{"compound": "Cs2NpI6", "space_group": "Fm-3m", "method": "MS-PBEl", "largest local magnetic moment (spin contribution) [μB]": 3.218}